1. 4H-SiC in P63mc, P on C's site next to Si on C's site, 4H polytype, charge +1, Cs symmetry: HSE06 at r2SCAN's lattice average distance between the defect Si atom and 4 neighboring Si atoms 2.147 Å